Within DFT (r2SCAN), monoclinic Na2Ag2NpS4 (C2/m, #12) is found to have a mean Bader basin volume (Na) of 10.2 Å³, a mean Bader basin volume (Ag) of 20.3 Å³, a mean Bader basin volume (Np) of 18.9 Å³ and a mean Bader basin volume (S) of 30.1 Å³.

orthorhombic K8Sb2Te (Immm, #71) was studied in r²SCAN+rVV10, where its mean Bader basin volume (K) equals 25.5 Å³, its mean Bader basin volume (Sb) equals 74.3 Å³ and its mean Bader basin volume (Te) equals 72.3 Å³.

Within DFT (r2SCAN), tetragonal HgCd(SeCN)4 (I-4, #82) is found to have a mean Bader basin volume (Hg) of 25.1 Å³, a mean Bader basin volume (Cd) of 18.7 Å³, a mean Bader basin volume (C) of 12.1 Å³, a mean Bader basin volume (N) of 21.7 Å³ and a mean Bader basin volume (Se) of 34.5 Å³.

Within r²SCAN+U, orthorhombic CaMg14NiO16 (Pmmm, #47) is found to have a mean Bader basin volume (Ca) of 9.6 Å³, a mean Bader basin volume (Mg) of 4.5 Å³, a mean Bader basin volume (Ni) of 8.7 Å³ and a mean Bader basin volume (O) of 14.1 Å³.

orthorhombic SrIr2Ga5 (Immm, #71) was studied in DFT (r2SCAN), where its mean Bader basin volume (Sr) equals 19.0 Å³, its mean Bader basin volume (Ir) equals 24.5 Å³ and its mean Bader basin volume (Ga) equals 16.5 Å³.

tetragonal Sc4HfN4 (I4/m, #87) was studied in DFT (r2SCAN), where its mean Bader basin volume (Sc) equals 9.7 Å³, its mean Bader basin volume (Hf) equals 20.1 Å³ and its mean Bader basin volume (N) equals 14.1 Å³.

Within DFT (r2SCAN), Cr2Al (I4/mmm) is found to have a mean Bader basin volume (Cr) of 14.1 Å³ and a mean Bader basin volume (Al) of 11.9 Å³.

hexagonal Zn15Ga (P-6m2, #187) was studied in DFT (r2SCAN), where its mean Bader basin volume (Zn) equals 14.6 Å³ and its mean Bader basin volume (Ga) equals 16.5 Å³.

Within r²SCAN+rVV10, tetragonal FrYSe4 (P4/nbm, #125) is found to have a mean Bader basin volume (Fr) of 42.7 Å³, a mean Bader basin volume (Y) of 15.0 Å³ and a mean Bader basin volume (Se) of 30.0 Å³.

Within DFT (r2SCAN), tetragonal PrMn4Al8 (I4/mmm, #139) is found to have a mean Bader basin volume (Pr) of 20.0 Å³, a mean Bader basin volume (Mn) of 17.8 Å³ and a mean Bader basin volume (Al) of 14.6 Å³.

hexagonal Ce3Ru4Al12 (P6_3/mmc, #194) was studied in DFT (r2SCAN), where its mean Bader basin volume (Ce) equals 20.7 Å³, its mean Bader basin volume (Ru) equals 33.8 Å³ and its mean Bader basin volume (Al) equals 10.6 Å³.

BaMg2Bi2 (P-3m1) was studied in r²SCAN+rVV10, where its mean Bader basin volume (Ba) equals 30.0 Å³, its mean Bader basin volume (Mg) equals 8.7 Å³ and its mean Bader basin volume (Bi) equals 60.8 Å³.

orthorhombic Tb2SiO4Se (Pbcm, #57) was studied in DFT (r2SCAN), where its mean Bader basin volume (Tb) equals 14.2 Å³, its mean Bader basin volume (Si) equals 2.7 Å³, its mean Bader basin volume (O) equals 13.0 Å³ and its mean Bader basin volume (Se) equals 30.0 Å³.

triclinic NbV2Mo6 (P-1, #2) was studied in DFT (r2SCAN), where its mean Bader basin volume (Nb) equals 15.3 Å³, its mean Bader basin volume (V) equals 11.8 Å³ and its mean Bader basin volume (Mo) equals 16.5 Å³.

Within DFT (r2SCAN), tetragonal VCr3Ir4 (I4/mmm, #139) is found to have a mean Bader basin volume (V) of 8.7 Å³, a mean Bader basin volume (Cr) of 9.6 Å³ and a mean Bader basin volume (Ir) of 18.0 Å³.

hexagonal Na3Pd3Cd2 (P-62m, #189) was studied in DFT (r2SCAN), where its mean Bader basin volume (Na) equals 10.3 Å³, its mean Bader basin volume (Pd) equals 28.8 Å³ and its mean Bader basin volume (Cd) equals 19.3 Å³.

AlZr4S8 (F-43m) was studied in DFT (r2SCAN), where its mean Bader basin volume (Al) equals 5.8 Å³, its mean Bader basin volume (Zr) equals 13.1 Å³ and its mean Bader basin volume (S) equals 28.0 Å³.

orthorhombic ScTe2 (Immm, #71) was studied in r²SCAN+rVV10, where its mean Bader basin volume (Sc) equals 11.9 Å³ and its mean Bader basin volume (Te) equals 34.6 Å³.

orthorhombic MgSb (Pbca, #61) was studied in r²SCAN+rVV10, where its mean Bader basin volume (Mg) equals 8.2 Å³ and its mean Bader basin volume (Sb) equals 48.3 Å³.

monoclinic V6CS2 (C2/m, #12) was studied in DFT (r2SCAN), where its mean Bader basin volume (V) equals 10.6 Å³, its mean Bader basin volume (C) equals 10.7 Å³ and its mean Bader basin volume (S) equals 16.0 Å³.

Sr2InGeS5 (Cmc21) was studied in DFT (r2SCAN), where its mean Bader basin volume (Sr) equals 18.9 Å³, its mean Bader basin volume (In) equals 16.3 Å³, its mean Bader basin volume (Ge) equals 14.4 Å³ and its mean Bader basin volume (S) equals 29.0 Å³.

tetragonal MgNi12Ga3 (P4/mmm, #123) was studied in DFT (r2SCAN), where its mean Bader basin volume (Mg) equals 4.7 Å³, its mean Bader basin volume (Ni) equals 11.9 Å³ and its mean Bader basin volume (Ga) equals 10.9 Å³.

monoclinic Ba3PbO4 (C2/m, #12) was studied in DFT (r2SCAN), where its mean Bader basin volume (Ba) equals 24.8 Å³, its mean Bader basin volume (Pb) equals 25.6 Å³ and its mean Bader basin volume (O) equals 16.7 Å³.

Within DFT (r2SCAN), orthorhombic Sr2Al3Si4 (Cmce, #64) is found to have a mean Bader basin volume (Sr) of 17.7 Å³, a mean Bader basin volume (Al) of 10.2 Å³ and a mean Bader basin volume (Si) of 29.0 Å³.

Within DFT (r2SCAN), orthorhombic NbRuIrPt (Pmmm, #47) is found to have a mean Bader basin volume (Nb) of 11.4 Å³, a mean Bader basin volume (Ru) of 14.5 Å³, a mean Bader basin volume (Ir) of 16.8 Å³ and a mean Bader basin volume (Pt) of 16.9 Å³.

tetragonal HfTiCu2Ge4 (P4mm, #99) was studied in DFT (r2SCAN), where its mean Bader basin volume (Hf) equals 13.9 Å³, its mean Bader basin volume (Ti) equals 10.6 Å³, its mean Bader basin volume (Cu) equals 12.6 Å³ and its mean Bader basin volume (Ge) equals 18.5 Å³.

Within DFT (r2SCAN), tetragonal Zr5SnP2 (I4/mcm, #140) is found to have a mean Bader basin volume (Zr) of 16.9 Å³, a mean Bader basin volume (Sn) of 30.8 Å³ and a mean Bader basin volume (P) of 21.2 Å³.

Within DFT (r2SCAN), orthorhombic Ba2SrO3 (Fddd, #70) is found to have a mean Bader basin volume (Ba) of 24.4 Å³, a mean Bader basin volume (Sr) of 17.7 Å³ and a mean Bader basin volume (O) of 17.5 Å³.

Within r²SCAN+U, orthorhombic K3CrBrF6 (Pbam, #55) is found to have a mean Bader basin volume (K) of 20.7 Å³, a mean Bader basin volume (Cr) of 6.3 Å³, a mean Bader basin volume (Br) of 39.3 Å³ and a mean Bader basin volume (F) of 16.5 Å³.

Within r²SCAN+rVV10, orthorhombic Ba4PbBr10 (Immm, #71) is found to have a mean Bader basin volume (Ba) of 27.5 Å³, a mean Bader basin volume (Pb) of 25.6 Å³ and a mean Bader basin volume (Br) of 38.9 Å³.

Within DFT (r2SCAN), orthorhombic Zr2Co3 (Fdd2, #43) is found to have a mean Bader basin volume (Zr) of 14.5 Å³ and a mean Bader basin volume (Co) of 15.8 Å³.

Within DFT (r2SCAN), ZrCu3Al2 (P6/mmm) is found to have a mean Bader basin volume (Zr) of 16.4 Å³, a mean Bader basin volume (Cu) of 18.0 Å³ and a mean Bader basin volume (Al) of 8.7 Å³.